Computed values

Task: estimate the r2SCAN+rVV10 result for GaMe3 adsorbed on Ir(111), with a quarter layer of O in fcc hollows (2×2) (non-dissociative adsorption, θ = 0.98 nm⁻²) (remark: at best metastable, as a reacted form is lower in r2SCAN+rVV10).
Answer: shortest H-Ir bond length between adsorbate and surface 2.15 Å, maximum change in Ga–C bond length upon adsorption 0.037 Å and maximum change in C–H bond length upon adsorption 0.028 Å

Q: What does transition-state theory on rev-vdW-DF2//r2SCAN+rVV10 give for the reaction Ru(tmm)(CO)3 → C7H5O3Ru* + H* (by C-H scission; Ru(tmm)(CO)3 = tricarbonyl(trimethylenemethane)ruthenium) at a full inhibitor layer of iodoethane (bound by EtI → C2H4* + I* + ½ H2; 2.5 per nm²) on clean Ru(0001) surface (1.57 nm² supercell, gas pressure 10 Pa) (remark: not checked against measurements; an unconfirmed saddle; assumes that the H is carried off; with estimated vibrations)?
A: The log10 of the net turnover frequency in s⁻¹ at 150 °C, neglecting competing reactions is -9.9, the log10 of the net turnover frequency in s⁻¹ at 250 °C, neglecting competing reactions is -8.3 and the log10 of the net turnover frequency in s⁻¹ at 350 °C, neglecting competing reactions is -7.1.

Task: estimate the r²SCAN result for an O atom (bonded to 2 Ga and 1 Zn; to 2 Ga and 2 Zn without the defect; 2.81 Å from the defect) at an O vacancy holding two H (charge +2; as one H on metal and a hydroxyl; the missing O was bonded to 1 In, 1 Ga and 1 Zn; nearest metals Ga at 2.1 Å, Zn at 2.5 Å, In at 2.7 Å, Zn at 3.3 Å and Ga at 3.5 Å) in amorphous In-Ga-Zn oxide (In:Ga:Zn = 1:3:6) (remark: such values missed their lab check; a learned potential made the glass).
Answer: C_Q (e²qQ/h) of ¹⁷O 3.60 MHz and electric field gradient asymmetry parameter 0.63

Q: What does RPBE ΔSCF on r2SCAN+rVV10 geometries give for an Al atom (bonded to 3 C, and to Si and Co of the surface) of intact adsorbed AlMe3 on pristine CoSi₂(111) terminated by a complete Si–Co–Si triple layer (surface coverage 0.91 nm⁻²) (remark: its lab check passed, but had no case like this; its calibration, in a metal, may not carry over; at best metastable, as a reacted form is lower)?
A: The Al 2p3/2 BE (vs. EF, one-point calibration to experiment) is 72.57 eV.

Q: What does r²SCAN give for substitutional N at the O site in amorphous InGaZnO₄ (remark: a learned potential made the glass; not checked against measurements, and a related check on crystals missed; a single hole may be bound too weakly)?
A: The standard deviation over sites of the effective correlation energy U is 0.48 eV.

Task: estimate the ωB97M-V//ωB97X-D3(BJ) result for dissociative electron attachment to gas-phase FeS₂ yielding FeS⁻ + S (remark: not checked against measurements; a ground state's spin is unsure; spin-contaminated).
Answer: thermodynamic energy threshold E_thr at 0 K 1.16 eV

Q: What does ωB97X-D3(BJ) give for gaseous SnMe3(OCH2CF3) (name: trimethyl(2,2,2-trifluoroethoxo)tin)?
A: The central atom–ligand distance d(Sn–C) is 2.120 Å, the r(Sn-O) is 2.000 Å, the smallest C–Sn–C valence angle is 113 degrees, the maximum bond angle θ(C-Sn-C) is 115 degrees, the narrowest C–Sn–O angle is 101 degrees and the ∠(C–Sn–O)_max is 107 degrees.

Q: What does RPBE//r2SCAN+rVV10 give for the etch step *CuBr + *Br → CuBr2(g) (the Cu is an adatom, and takes Br from the terrace) on Cu(100) with its terrace covered by 1.0 Br per nm² (surface unit cell of 1.01 nm²) (remark: not checked against measurements; the open-shell product is less sure)?
A: The ΔE_rxn (to separated products) is 2.13 eV and the energy change on desorption of the gaseous product is 2.03 eV.

Task: estimate the RPBE//rev-vdW-DF2 result for scission of surface-bound CH₃NH into surface-bound CH₃ and NH on the Hf/N termination of HfN(100) (remark: the program warned about an electronic state).
Answer: transition-state energy relative to the adsorbed reactant 2.12 eV

Task: estimate the r2SCAN+rVV10 result for one Mo atom on a free-standing 1H-WSe₂ sheet with an isolated W vacancy (remark: not checked against measurements; leaving the opening costs more).
Answer: trans-sheet penetration energy barrier measured from the deepest adsorption or binding site 8.04 eV

Q: What does LAK on r2SCAN geometries give for an O atom (neighbours Ga at 1.82 Å (which has 4 O), Zn at 2.07 Å (5 O), In at 2.10 Å (6 O); 2.65 Å from the defect) at interstitial H (charge -1; as H on metal; nearest metals In at 1.7 Å, In at 2.1 Å, In at 3.1 Å, Ga at 3.2 Å and Ga at 3.4 Å) in amorphous In-Ga-Zn-O (In:Ga:Zn = 4:1:1) (remark: such values missed their lab check; a learned potential made the glass; usually not the lowest form at this charge)?
A: The C_Q (e²qQ/h) of ¹⁷O is 5.89 MHz and the electric field gradient asymmetry parameter is 0.18.

Q: What does transition-state theory on ωB97M-V//r2SCAN+rVV10 give for the reaction AsH2C(CH3)3(g) → AsHC(CH3)3* + H* (dissociative adsorption; AsHC(CH3)3 goes to the Al atom and H to the As atom) at two bonded surface atoms (bare Al and bare As) on clean (110) face of AlAs (surface cell area 1.36 nm²) (remark: r2SCAN+rVV10 missed its lab check on barriers)?
A: The log₁₀ of the first-order rate constant for reaction from the adsorbed state, in s⁻¹, at 400 °C is 1.8, the log₁₀ of the first-order rate constant for reaction from the adsorbed state, in s⁻¹, at 550 °C is 3.9 and the log₁₀ of the first-order rate constant for reaction from the adsorbed state, in s⁻¹, at 700 °C is 5.3.

Task: estimate the r²SCAN result for an In atom (bonded to 6 O; to 5 O without the defect; 3.40 Å from the defect) at an O vacancy (charge +2; the missing O was bonded to 2 In and 1 Zn; nearest metals Zn at 2.0 Å, In at 2.3 Å, In at 2.6 Å, Ga at 3.2 Å and Zn at 3.3 Å) in amorphous In-Ga-Zn-O (In:Ga:Zn = 3:1:2) (remark: such values missed their lab check, which had only other elements; a learned potential made the glass).
Answer: C_Q(¹¹⁵In) 91 MHz and electric field gradient asymmetry parameter 0.38

Q: What does harmonic transition-state theory on rev-vdW-DF2 give for the reaction Al(CH3)Cl* → Al(CH3)* + Cl* on Al-terminated γ-TiAl(110) (remark: this method missed its lab check on barriers)?
A: The log₁₀ of the forward rate constant kf (s⁻¹) at 200 °C is 11.1, the log₁₀ of the forward rate constant kf (s⁻¹) at 300 °C is 11.4, the log₁₀ of the forward rate constant kf (s⁻¹) at 400 °C is 11.6 and the log10 of the backward rate constant in site⁻¹ s⁻¹ at 300 °C and unit coverages is 12.0.

Task: estimate the rev-vdW-DF2 result for SiH₂Cl₂ on unpassivated RuAl(110) (non-dissociative adsorption, θ = 1.00 nm⁻²) (remark: the same calculation in r2SCAN+rVV10 missed its lab check; at best metastable, as a reacted form is lower in r2SCAN+rVV10).
Answer: E_ads (negative for stable adsorption) -0.76 eV

Q: What does LAK + Boltzmann transport with a constant mean free path give for copper disulfide in Pnnm, no. 58 (after r2SCAN structural relaxation, unit cell with c < a < b) (remark: the same calculation in r2SCAN missed its lab check)?
A: The Hall carrier concentration nH at 295 K (from the magnitude of the mean RH) is 3.72 ×10²² cm⁻³ and the μH/λ at 295 K (mean free path λ in nm) is 1.37 cm²/Vs.

Task: estimate the transition-state theory on r2SCAN+rVV10 result for the reaction HfCl4 → HfCl3* + Cl* at a full inhibitor layer of acetylacetone (enol) (bound by Hacac → C5H7O2* + ½ H2; 3.4 per nm²), less one molecule per cell, on pristine TiN(100) (1.78 nm² supercell, gas pressure 10 Pa) (remark: not checked against measurements; from a constrained structure, not a true saddle; the rate leaves out the wait in a deeper state, so may be far too fast; the top may be a constrained point on the way into the layer; with estimated vibrations).
Answer: log10(k_rev/s⁻¹) at 250 °C -5.6 and log10 of the reaction probability at 250 °C 0.0

Task: estimate the ωB97M-V//ωB97X-D3(BJ) result for gaseous PbO2 (name: lead dioxide).
Answer: proportion of O 2p character in the vertically ionised molecular orbital 93 %, proportion of Pb 6p character in the vertically ionised molecular orbital 4 % and RMS radius of the orbital vacated by vertical ionization 1.3 Å

Q: What does PBEsol give for wurtzite GaN doped with Sc (50% of all cation sites), with the dopants filling adjacent c-planes in sequence (stress-free Ga₂₄Sc₂₄N₄₈ supercell, coherent polarization reversal via the layered hexagonal structure)?
A: The Psp (half the switching charge along c) is 114.3 μC/cm².

Q: What does ωB97M-V//ωB97X-D3(BJ) give for dissociative electron attachment to gas-phase GaCl(PH₃) yielding Ga(PH₃)⁻ + Cl (remark: not checked against measurements)?
A: The thermodynamic energy threshold E_thr at 0 K is 4.50 eV.

Q: What does PBEsol (partly with r2SCAN force constants) + T-matrix and Boltzmann transport give for a substitutional Ru impurity at the Al site (Ru_{Al}) in alpha-alumina (defects of charge -1 at 1×10²⁰ cm⁻³, no scattering by free electrons or holes, mean over crystal directions) (remark: the same calculation in r2SCAN missed its lab check on dopants that give free carriers; the defect's scattering is probably a little low)?
A: The kL (T = 200 K) is 44.5 W m-1 K-1, the kL (T = 400 K) is 20.4 W m-1 K-1 and the kL (T = 600 K) is 13.9 W m-1 K-1.

Q: What does PBE0-D3(BJ)//ωB97X-D3(BJ) give for the gas-phase protolysis ZrF4 + HCl → ZrClF3 + HF (remark: the same calculation in ωB97M-V missed its lab check on activation energies; the saddle lies below the separated products)?
A: The enthalpy of the singlet transition state relative to the separated reactants at 298 K is 7.2 kJ mol⁻¹.

Task: estimate the PBE0-D3(BJ) on r2SCAN+rVV10 geometries result for the reaction Si-O + H2O → Si-OH + H-O of one molecule with one Si-O bond in phosphosilicate glass (PSG) with P:Si = 1:8 (Si₃₂P₄O₇₄ model) (at a typical Si–O–Si linkage of 161°, breaking bond 1.6 Å, target Si bonded to 4 O, leaving O to 2 Si) (remark: the glass is a bond-switching model).
Answer: calculated HOMO–LUMO gap at Γ of the initial molecule-free cell 7.93 eV, calculated Eg(Γ) of the cell in the reactant complex 7.62 eV, calculated Γ-point band gap of the cell at the transition state 7.72 eV and calculated supercell band gap at Γ in the product state 7.86 eV

Task: estimate the r2SCAN+rVV10 result for a C atom (bonded to 2 H and 2 C; one of 2 alike) of intact adsorbed BuOH on (110) surface of molybdenum with a 2×1 superstructure of oxygen in threefold hollows at half-monolayer coverage (surface coverage 0.89 nm⁻²).
Answer: d_min(C–H) 1.09 Å, longest C-H bond distance 1.10 Å, carbon–carbon bond length 1.52 Å and height relative to the topmost heavy atom of the surface before adsorption 3.0 Å